Lu3IrCo2 (P-3m1), in the Sc3IrCo2 lattice
functional: PBEsol+DMFT
largest screened d-shell local moment in the paramagnetic phase: 0.323 Bohr magnetons
largest instantaneous d-shell magnetic moment: 1.429 Bohr magnetons
m*/m_band: 1.494